DFT results

- Bi2CoAlO6 (Pmm2): LDA (remark: not the ground state) maximum local spin moment 2.859 μB
- Ge5STe4 (Cm), (010) surface, 8.2 Å film: PBE electron affinity (EA) 4.0 eV